Simulation summary

HSE06 (partly with r2SCAN force constants) + T-matrix and Boltzmann transport gives P substituting for Zn (P_Zn) in sphalerite zinc telluride (defects of charge +1 at 1 × 10²⁰ cm⁻³, no scattering by free electrons or holes) (remark: the same calculation in r2SCAN missed its lab check on dopants that give free carriers; the defect's scattering is probably a little low; from a small supercell, whose images affect the defect strongly) a 200 K lattice thermal conductivity of 8.20 W/(m K), a 400 K lattice thermal conductivity of 4.98 W/(m K) and a 600 K lattice thermal conductivity of 3.53 W/(m K).

HSE06 (partly with r2SCAN force constants) + T-matrix and Boltzmann transport gives Cl on C's site in 4H-SiC [P63mc] (4H polytype, hexagonal (h) C site, neutral, 1 unpaired electron, 1e20 defects/cm³, averaged over directions) (remark: the same calculation in r2SCAN missed its lab check; leaves out scattering by the defect's spin or reorientation; from a small supercell, whose images affect the defect strongly) a 200 K lattice thermal conductivity of 414 W/(m K), a 400 K lattice thermal conductivity of 162 W/(m K) and a 600 K lattice thermal conductivity of 108 W/(m K).

PBEsol (partly with r2SCAN force constants) + T-matrix and Boltzmann transport gives Se substituting for O (Se_O) in bixbyite diindium trioxide (defect charge +4, off-center Se resembling an interstitial next to a vacancy, scattering by free carriers excluded, 1e20 defects per cm³) (remark: the same calculation in r2SCAN missed its lab check on dopants that give free carriers; the defect's scattering is probably a little low) a 200 K lattice thermal conductivity of 9.68 W/(m K), a 400 K lattice thermal conductivity of 5.76 W/(m K) and a 600 K lattice thermal conductivity of 4.35 W/(m K).

PBEsol (partly with r2SCAN force constants) + T-matrix and Boltzmann transport predicts that Al in an interstitial position (Al_i) in α-gallium sesquioxide [R-3c] (direction-averaged, q = +3, n_def = 1e20 cm⁻³, carrier-phonon scattering not included) (remark: the same calculation in r2SCAN missed its lab check on dopants that give free carriers; the defect's scattering is probably a little low) has a 200 K lattice thermal conductivity of 16.8 W/(m K), a 400 K lattice thermal conductivity of 8.75 W/(m K) and a 600 K lattice thermal conductivity of 6.13 W/(m K).

r2SCAN + T-matrix and Boltzmann transport predicts that Au substituting for Ge (Au_Ge) in zinc blende Ge0.5Si0.5 (ordered model, q = +1, n_def = 1×10²⁰ cm⁻³, without phonon-carrier scattering) (remark: this method missed its lab check on dopants that give free carriers; rough, as its electronic state depends on the k-points; the real, disordered material conducts heat much less well) has a 200 K lattice thermal conductivity of 24.3 W/(m K), a 400 K lattice thermal conductivity of 17.9 W/(m K) and a 600 K lattice thermal conductivity of 14.8 W/(m K).

PBEsol (partly with r2SCAN force constants) + T-matrix and Boltzmann transport predicts that Ni substituting for B (Ni_B) in c-boron monoarsenide (defects of charge +1 at 1 × 10²⁰ cm⁻³, no scattering by free electrons or holes) (remark: the same calculation in r2SCAN missed its lab check on dopants that give free carriers; rough, as its electronic state depends on the k-points; the force constants are rough; sensitive to a small gap between the defect's levels) has a 200 K lattice thermal conductivity of 111 W/(m K), a 400 K lattice thermal conductivity of 79.4 W/(m K) and a 600 K lattice thermal conductivity of 66.3 W/(m K).